Calculations on the neutral Vac$_{\mathrm{Sn}}$ defect in S$_4$Se$_4$Sn$_3$W (R3m, No. 160) (vs. pure elements, 48 atoms/cell) with rev-vdW-DF2 (remark: doubtful: it includes the strain energy of another functional's geometry) yield a formation energy of 2.42 eV.

Calculations on the neutral Vac$_{\mathrm{Ge}}$ defect in GePd$_2$ (I4/mmm, No. 139) (Pd-rich environment, 24 atoms per supercell) with hybrid DFT (HSE06) (remark: doubtful: it includes the strain energy of another functional's geometry) yield a formation energy of 0.33 eV.

Calculations on the neutral Vac$_{\mathrm{Zr}}$ defect (site 1 of 3) in C$_5$HfZr$_5$ (P-1, No. 2) (vs. pure elements, 33 atoms/cell) with DFT (r2SCAN) yield a formation energy of 5.41 eV.

Calculations on the neutral B$_{\mathrm{i}}$ defect in CuInPd$_2$ (P4/mmm, No. 123) (vs. pure elements, 32 atoms/cell) with AM05 (remark: doubtful: it includes the strain energy of another functional's geometry) yield a formation energy of 0.18 eV.

With r2SCAN+rVV10, we obtain for the neutral Vac$_{\mathrm{Sr}}$ defect (5-fold site) in strontium tin oxide (SrSnO$_3$) (C222$_1$, No. 20) (vs. pure elements, 40 atoms/cell) (remark: doubtful: it includes the strain energy of another functional's geometry) a formation energy of 9.73 eV.

With MACE-MPA-0 (machine-learned potential), we obtain for the neutral Mo$_{\mathrm{Ni}}$ defect in FeMoNiRh (I-4m2, No. 119) (vs. pure elements, 36 atoms/cell) a formation energy of 0.97 eV.

Calculations on a neutral Sn vacancy in SnSi3C2Ge2 (C2) (32-atom cell, from the pure elements) with mBEEF (remark: doubtful: it includes the strain energy of another functional's geometry) yield a formation energy of 2.23 eV.

Calculations on the neutral Ge$_{\mathrm{Si}}$ defect (site 7 of 7) in GeSi$_{13}$ (P1, No. 1) (Ge-rich environment, 42 atoms per supercell) with DFT-PBEsol yield a formation energy of 0.04 eV.

With SOGGA, we obtain for the neutral Vac$_{\mathrm{Si}}$ defect (site 2 of 8) in CGeSi$_8$ (Imm2, No. 44) (vs. pure elements, 50 atoms/cell) (remark: doubtful: it includes the strain energy of another functional's geometry) a formation energy of 1.59 eV.

With PET-OMat-S (machine-learned potential), we obtain for the neutral Vac$_{\mathrm{Sc}}$ defect in Co$_2$InSc (P4/mmm, No. 123) (vs. pure elements, 32 atoms/cell) a formation energy of 3.64 eV.

Calculations on the neutral Vac$_{\mathrm{Sc}}$ defect in Sb$_2$ScY (P-3m1, No. 164) (vs. pure elements, 36 atoms/cell) with DFT-PBEsol yield a formation energy of 4.19 eV.

With DFT (r2SCAN), we obtain for a neutral Si vacancy (next to 3 Rh, 1 Si and 5 Y) in Y2RhSi2 (C2/m) (30-atom cell, from the pure elements) a formation energy of 2.44 eV.

Calculations on the neutral C$_{\mathrm{i}}$ defect in HfMoSi (Pnma, No. 62) (vs. pure elements, 24 atoms/cell) with DFT (r2SCAN) yield a formation energy of 1.41 eV.

Calculations on the neutral Vac$_{\mathrm{Ir}}$ defect (site 2 of 3) in Ir$_5$PtSc$_6$ (Cmmm, No. 65) (vs. pure elements, 36 atoms/cell) with r2SCAN+SOC (remark: doubtful: it includes the strain energy of another functional's geometry) yield a formation energy of 1.96 eV.

Calculations on the neutral Vac$_{\mathrm{Pt}}$ defect (next to 3 Co, 7 Ni and 2 Pt) in Co$_2$Ni$_4$Pt$_3$ (C2/m, No. 12) (vs. pure elements, 36 atoms/cell) with DFT (LDA) (remark: doubtful: it includes the strain energy of another functional's geometry) yield a formation energy of 2.70 eV.

Calculations on a neutral Mo-on-Ti antisite in TiMo7 (P4/mmm) (32-atom cell, Ti-rich) with hybrid DFT (HSE06) (remark: doubtful: it includes the strain energy of another functional's geometry) yield a formation energy of 0.58 eV.